{"formula": "Ge3O8Sr2(100)", "sg": "C2/m", "case": "Sr termination above O, from the bulk band edges", "xc": "DFT (r2SCAN)", "electron affinity χ [eV]": -0.87}